{"compound": "Cl transfer to the surface (SiHCl3* → SiHCl2* + Cl*) on the Si-terminated (112) slab of tetragonal MoSi2 with a preadsorbed Br layer of 6.5 atoms nm⁻²", "system": "supercell area of 1.24 nm²", "method": "harmonic transition-state theory on optB88-vdW//rev-vdW-DF2", "remark": "the same calculation in rev-vdW-DF2 missed its lab check on clean surfaces' barriers; the surface itself rearranges; the layer rearranges into a higher form than its reference, and a lower one may exist; the layer has a lower arrangement that the search missed; the barrier may be too high, as the path starts above the reactants' lowest state; counts from the reactant's rearranged layer; the top may be too high, as its layer is in a higher form than the reactant's", "lg(k_rev/s⁻¹) at 300 °C, site-normalised, unit coverages": -5.0}
{"compound": "dissociation of SiH3CH3* into CH3* and SiH3* on the Si-terminated NiSi2(111) slab precovered by CH2CHCH2 at 5.2 per nm²", "system": "supercell area of 1.15 nm²", "method": "harmonic transition-state theory on RPBE//rev-vdW-DF2", "remark": "the surface itself rearranges; the layer has a lower arrangement that the search missed; the barrier may be too high, as the path starts above the reactants' lowest state; the layer rearranges into a higher form than its reference, and a lower one may exist; the search may have missed a lower arrangement of the layer", "lg(k_rev/s⁻¹) at 300 °C, site-normalised, unit coverages": -14.9}